[MACE-MPA-0 (machine-learned potential)] GdTiO3 (Pnma): volume = 11.9 Å3/atom
[r²SCAN+rVV10] SnGe₁₄Si (R3m), neutral germanium vacancy (site 4 of 14), 48-atom cell, from the pure elements (remark: doubtful: it includes the strain energy of another functional's geometry): formation enthalpy = 2.57 eV